Calculated properties

tetragonal ordered CsCaP0.5As0.5 (space group I-4m2) was studied in r2SCAN, where its energy per atom referenced to the P4mm atomic arrangement equals -0.524 meV per atom. Within PET-MAD-S 1.6 (machine-learned potential), monoclinic ZrV2WN2 (zirconium vanadium tungsten nitride) (space group P21/m) is found to have an energy per atom referenced to the P4mm atomic arrangement of -98.09 meV per atom. tetragonal ordered CaAl0.5Ga0.5N (space group I-4m2) was studied in r2SCAN-L (remark: doubtful: it includes the strain energy of another functional's geometry), where its energy per atom referenced to the P4mm atomic arrangement equals 3.154 meV per atom. Within HSE06, monoclinic LuScNb2Si2 (lutetium scandium niobium silicide) (space group P21/m) (remark: doubtful: it includes the strain energy of another functional's geometry) is found to have an energy per atom referenced to the P4mm atomic arrangement of -3.888 meV per atom.